| Formula | Space group | Case | Functional | Remark | Result |
|---|---|---|---|---|---|
| dissociation of an isolated C2F3Cl molecule into CFClCF and F⁻ upon capture of a free electron | - | parent molecule: chlorotrifluoroethylene | B2GP-PLYP-D3(BJ)//ωB97X-D3(BJ) | not checked against measurements | thermodynamic threshold (T = 0 K) 2.02 eV |
| dimerized Si(100)-(2×1) surface saturated with one H atom per dimer atom | - | reaction Si-H* + Ru(cymene)(chd) → Si-Ru(cymene)(chd·H)* (Ru(cymene)(chd) = (1,3-cyclohexadiene)(p-cymene)ruthenium), slab cell with a surface area of 1.18 nm² | r²SCAN+rVV10 | this method missed its lab check on barriers; a lower path may exist; the saddle covers only part of the step | transition-state energy relative to the separated reactants 0.73 eV |
| amorphous In-Ga oxide (In:Ga = 1:1) | - | In atom (bonded to 5 O; 3.92 Å from the defect) at an O vacancy holding two H (charge 0; as two H on metals; the missing O was bonded to 2 In and 1 Ga; nearest metals Ga at 1.9 Å, In at 2.1 Å, In at 2.2 Å, Ga at 3.6 Å and In at 3.7 Å) | HSE06 on r²SCAN geometries | such values missed their lab check, which had only other elements; a learned potential made the glass; the sign means little, as η is near 1 | QCC C_Q for In-115 161 MHz |
| gas-phase ion-pair formation e⁻ + SiCl3(dmae) → SiCl3⁻ + dmae⁺ (rearranged) + e⁻ | - | dmae: 2-dimethylaminoethoxo | ωB97M-V//ωB97X-D3(BJ) | not checked against measurements | thermodynamic threshold (T = 0 K) 6.94 eV |
| amorphous InGaZnO_x (In/Ga/Zn molar ratio 1/1/4) | - | O atom (neighbours Zn at 1.91 Å (which has 5 O), Zn at 1.96 Å (4 O), In at 2.06 Å (5 O); 2.45 Å from the defect) at interstitial H (charge 0; as H on metal; nearest metals Zn at 1.7 Å, Zn at 2.0 Å, Zn at 3.0 Å, Zn at 3.2 Å and In at 3.3 Å) | r2SCAN meta-GGA | a learned potential made the glass; the structure isn't a minimum in HSE06; this form is never the stable one in HSE06 | l = 0 component of the spin population in the atom's PAW augmentation sphere 0.004 electrons; p-projected spin density integrated over the atomic PAW sphere 0.070 electrons |
| a-Al2O3 (7.2 OH/nm²) | - | surface O atom (bonded to H and 2 Al; donating an H bond to O; 2.5 Å below the adsorbate-free surface's top heavy atom) beside intact adsorbed thiophene, coverage 0.90 × 10¹⁴ cm⁻² | r²SCAN+rVV10 | one small patch, and a learned potential made the glass; the surface is metastable, as it has a lower form; a bond of the surface opens | interatomic distance between bonded O and H atoms 1.04 Å; minimum O–Al bond length 1.78 Å; longest O-Al bond distance 1.79 Å; H···A contact length of the donated hydrogen bond (A = O) 1.52 Å |
| Br-adsorbed Ag(100) (θ = 9.0 Br/nm², initially adsorbate-free surface) | - | A = 1.33 nm² per surface cell | r²SCAN+rVV10 | a rebuilt layer, which a real surface needn't reach; from a provisional projection | ⟨ICOHP⟩ of Br–Ag bonds for an added Br atom bound to 4 Ag with at least one of them over 0.6 Å higher than itself -0.73 eV; Br–Ag bond order ⟨ICOBI⟩ for added Br with 4-fold Ag coordination and at least one bonded Ag more than 0.6 Å above it 0.12 |
| gas-phase reaction HfF4 → HfF3 + F | - | - | RPBE//PBE0-D3(BJ) | not checked against measurements | molar reaction enthalpy at 298 K 642.9 kJ/mol |
| β-Si3N4(0001) with 6.0 NH2 and 6.0 NH per nm² | - | N atom (in C4H15HfN4; bonded to 2 H and N; accepting an H bond from N) of the adsorbed product of the step N-Hf(NMe2)3* + N2H4 → N-Hf(NMe2)2(NHNH2)* + HNMe2 (earlier: Hf(NMe2)4 binds at N-H and loses NMe2 as HNMe2), coverage 0.67 per nm² | r²SCAN ΔSCF on r²SCAN+rVV10 geometries | its lab check passed, but had no case like this; the product may have lower forms | E_B(N 1s) (adsorbate-free surface E_vac = 0, calibrated to one experimental line) 403.78 eV; XPS chemical shift of N 1s from the substrate component 3.36 eV; N 1s BE shift from the substrate line (initial-state part only) 2.26 eV; N 1s final-state shift vs. the substrate line 1.10 eV |
| reaction Ni(iPr-amd)2(g) + 2 SiH3CH3(g) → NiSi2(s) + 2 CH3CH(CH3)NC(CH3)NC(CH3)CH3(g) + 3 H2(g) + 2 CH4(g) | - | iPr-amd: N,N'-diisopropylacetamidinate | RPBE//rev-vdW-DF2 | this method missed its lab check, putting depositions too far uphill | reaction energy (electronic) -1.52 eV; reaction free energy ΔG(T = 200 °C, p_i = 1 bar for each gas) -4.38 eV; reaction free energy ΔG(T = 300 °C, p_i = 1 bar for each gas) -4.91 eV; reaction free energy ΔG(T = 400 °C, p_i = 1 bar for each gas) -5.45 eV |
| otherwise H-covered 4H-SiC(0001) with bilayer steps | - | reaction Al(CH3)3(g) → Al(CH3)2* + CH3* (dissociative adsorption) at two neighbouring atoms of a step's edge (bare C and bare C), 2.62 nm² cell | r²SCAN+rVV10 | - | r(Al-C), bond formed, in the product geometry 2.02 Å; C–C distance for the bond formed in the reaction, in the product 1.56 Å |
| gas-phase ion-pair dissociation e⁻ + GeOBr2 → GeBr2⁺ + O⁻ + e⁻ | - | - | CCSD(T)//ωB97X-D3(BJ) | not checked against measurements | thermodynamic threshold (T = 0 K) 11.78 eV |
| m-ZrO2 | - | arsenic on the zirconium site, charge 0, spin 1/2, about C1 symmetry, nucleus: O with 1 As at 1.81 Å and 2 Zr at 2.16 to 2.21 Å, 1.81 Å from the atom with the most spin | HSE06 hybrid DFT | this charge is never the stable one | ¹⁷O HFC principal value A_ii (lowest in magnitude) -22.5 MHz; oxygen-17 hyperfine interaction tensor eigenvalue with the middle absolute value -22.7 MHz; largest-magnitude principal value of the ¹⁷O hyperfine tensor -89.5 MHz; core correction A_1c to the ¹⁷O Fermi-contact hyperfine coupling 18.1 MHz |
| monoclinic (P21/c) HfO2 with Sc on 12.5% of the cation sites and Nb on 12.5% of the cation sites | - | stress-free, one quasi-random Hf24Sc4Nb4O64 cell | r²SCAN+rVV10 | not checked against measurements | shortest pseudocubic lattice parameter 5.067 Å; second-longest pseudocubic lattice parameter 5.164 Å; maximum pseudocubic lattice parameter 5.240 Å |
| the gas-phase reaction Ta(NEt)Me3 → Ta(NEt)Me2 + Me | - | - | PBE0-D3(BJ) | - | interatomic distance from tantalum to the carbon atom of the leaving ligand in the reactant 2.153 Å; Wiberg-Mayer bond order to the leaving group (total) 0.88; relaxed force constant of the bond that breaks 216 N/m; Q_Bader(L), L = leaving ligand, reactant geometry -0.52 e; electronic dissociation energy to unrelaxed fragments 387 kJ/mol |
| substrate-free Hf0.5Zr0.5O2 film with a thickness of 8 cation layers, cut parallel to the (011) plane of the polar Pca21 crystal | - | c is the polar axis, cation planes alternate between Hf and Zr, equilibrium in-plane lattice, areas of the original cut, nothing adsorbed, face names follow the as-cut polarization | HSE06 on r²SCAN+rVV10 geometries | not checked against measurements; the film left that phase as it relaxed, and what it became depends on the search | slab energy in excess of the bulk crystal divided by the total area of both surfaces 0.910 J/m²; relative energy with the bulk monoclinic (P21/c) phase set to zero 332.5 meV per cation; E_vac at the face with positive polarisation charge referenced to E_vac at the face with negative polarisation charge 0.00 eV |
| amorphous InGaZnO_x (In/Ga/Zn molar ratio 2/1/2) | - | O atom (neighbours Ga at 1.84 Å (which has 4 O), Zn at 2.09 Å (4 O), In at 2.23 Å (6 O), In at 2.30 Å (6 O)), no defects, quench #4 | r²SCAN ΔSCF | not checked against measurements; a learned potential made the glass | O 1s core-level shift (CLS) from the mean O binding energy in the pristine film 0.10 eV |
| a-In-Ga-O (In:Ga = 3:1) containing an O_i defect | - | at a site where it rests at charge 0 as a peroxide ion, with O bonded to In at 2.11 Å, In at 2.13 Å, and O bonded to In at 2.12 Å, Ga at 2.14 Å, Fermi level at the conduction band minimum, against ½O2 | DD-PBE0 | a learned potential made the glass; not checked against measurements, and a related check on crystals missed; a single hole may be bound too weakly; one site in one model | E_form, charge state -1 0.70 eV |
| HNMe2 adsorbed on bare wurtzite ZnO(10-10) | - | molecularly adsorbed at 0.75 per nm² | RPBE-D3//r²SCAN+rVV10 | - | E_ads (negative for stable adsorption) -1.70 eV |
| low quartz (SiO2) | - | carbon on the silicon site next to carbon on the oxygen site, defect charge +1, electron spin 1/2, point symmetry ~C1 | PBEsol on HSE06 geometries | - | N↑ − N↓ summed over all C atoms 0.63 electrons; N↑ − N↓ summed over all O atoms 0.34 electrons; N↑ − N↓ summed over all Si atoms 0.02 electrons |
| cell of 16 MgO formula units in the NaCl structure with 1 Be substituting for Mg | - | (111) film at +2% biaxial strain, space group Cm, pseudocubic axes a ≤ b ≤ c | DFT-LDA | not checked against measurements | lattice parameter a 4.191 Å; cell length b 4.194 Å; c lattice parameter 4.194 Å; cell volume per formula unit 18.42 Å³; maximum deviation from 90° of the angles between lattice vectors 1.2 ° |
| short-circuited ZrB2(0001)/Al0.67Sc0.33N(0001)/ZrB2(0001) capacitor with a wurtzite film and Zr-terminated electrodes | - | 8 cation planes thick, ordered alloy with zigzag chains of the rarer cation, AlB2-type ZrB2 strained to fit the film, abrupt single-domain model, planes counted from the interface that the polarization points away from | r²SCAN+rVV10 | not checked against measurements | avg. cation Bader charge, cation plane no. 7 2.22 e; avg. cation Bader charge, cation plane no. 8 1.48 e |
| bare Mo(110) surface | - | tricarbonyl(trimethylenemethane)ruthenium adsorbed on a full inhibitor layer of butanal (bound by butanal → C4H7O* + ½ H2; 5.9 per nm²), less one molecule per cell,, in-plane cell area 1.54 nm², pressure of the gas 10 Pa | transition-state theory on rev-vdW-DF2//r²SCAN+rVV10 | not checked against measurements; with estimated vibrations | log10(θ) at adsorption-desorption equilibrium for the intact molecule, 250 °C, reactions ignored -11.7 |
| Si-O bond breaking by HF(aq) plus H3O⁺(aq) in SiO2 modeled as a Si(OSiH3)2(OH)-OH cluster | - | microsolvated by 3 additional H2O, c(preassociated etchant) = 1 mol/L, associative path | r²SCAN-D4/SMD//B3LYP-D4 | this method missed its lab check | G(reactant complex) − G(separated reactants) at 25 °C 21.6 kJ/mol; first transition-state free energy with respect to infinitely separated reactants (silicon–fluorine bond formation and hydrogen transfer, 25 °C) 64.9 kJ/mol; free energy of intermediate 1 (adduct) at 25 °C with respect to the separated reactants 43.9 kJ/mol; G_rel of intermediate 2 (adduct, 25 °C, reference: reactants at infinite separation) 39.2 kJ/mol; relative free energy ΔG of the adduct INT3 at 25 °C with the separated reactants as reference 39.1 kJ/mol; free energy ΔG of the fourth reaction intermediate referenced to infinitely separated reactants (adduct, 25 °C) 23.2 kJ/mol |
| substitutional Pt at the W site 3.1 Å below the Si-terminated (112) surface of tetragonal WSi2 | - | - | BEEF-vdW on rescaled rev-vdW-DF2 geometries | the same calculation in rev-vdW-DF2 missed its lab check on pure metals | substitution energy of Pt for W relative to bulk Pt and bulk W 0.63 eV; segregation energy E_seg with respect to the same type of site at a depth of 5.1 Å (negative if this site is favoured) -0.46 eV |
| CoSi2 (cobalt silicide) | Fm-3m | hydrogen interstitial defect | PBEsol + defect scattering theory | not checked against measurements | specific residual resistivity (dilute limit) 1.23 μΩ cm per at.% |
| amorphous InGaZnO4 of low density (5.24 g/cm³) | - | O atom (bonded to 1 In, 1 Ga and 1 Zn; 2.90 Å from the defect) at an O vacancy holding one H (charge +1; as H on metal; the missing O was bonded to 2 In, 1 Ga and 1 Zn; nearest metals Ga at 1.8 Å, Zn at 2.0 Å, In at 2.5 Å, In at 3.1 Å and In at 3.7 Å) | r2SCAN meta-GGA | such values missed their lab check; a learned potential made the glass | ¹⁷O NMR quadrupolar coupling parameter C_Q 5.23 MHz; quadrupolar asymmetry parameter η_Q 0.36 |
| RP-type layered perovskite Sr2ZrO4 | - | (001) epilayer with -2% biaxial strain, Pbca structure | r²SCAN+rVV10 | not checked against measurements | mean bond distance around Sr 2.594 Å; minimum first-shell bond length R_min of Sr 2.439 Å; Sr-site ECoN 6; maximum atomic displacement of Sr relative to its ideal position 0.18 Å; mean bond distance around Zr 2.087 Å; minimum first-shell bond length R_min of Zr 2.072 Å |
| Ti2ReB2 (titanium rhenium boride) | P4/mbm | cell and coordinates from the r²SCAN meta-GGA | r²SCAN + spin-orbit coupling + Boltzmann transport with a constant mean free path | the same calculation in r2SCAN missed its lab check; a component's sign depends on the scattering that is assumed; so anisotropic that a polycrystal's value can lie far from the mean | ordinary Hall coefficient R_0 at 295 K in a weak field parallel to a (negative for electron-like carriers) 0.246 ×10⁻¹⁰ m³/C; 295 K low-field ordinary Hall coefficient (B along c, electrons negative, holes positive) 5.46 ×10⁻¹⁰ m³/C; direction-averaged ordinary low-field Hall coefficient R_H at 295 K (negative for electrons) 1.98 ×10⁻¹⁰ m³/C |
| the gas-phase dissociative electron attachment e⁻ + MoOF2 → MoF2⁻ + O | - | - | PBE0-D3(BJ)//ωB97X-D3(BJ) | not checked against measurements; a ground state's spin is unsure | thermodynamic threshold (T = 0 K) 5.17 eV |
| fcc Ir(111) with a flat, clean surface | - | primitive surface cell | r2SCAN meta-GGA | not checked against measurements | R_inter (fraction of electrons reflected into another band) 0.39 |
| Re2Al intermetallic | I4/mmm | rhenium self-interstitial | r²SCAN + transition-state theory with r²SCAN vibrations | this method missed its lab check on diffusion in compounds; a lower path may exist | log10 of the defect diffusion coefficient along the c axis in cm²/s at 300 °C -9.0 |